La₂Ir₂Sn intermetallic (space group C2/c) | DFT (r2SCAN) | computed bandgap energy 0.00 eV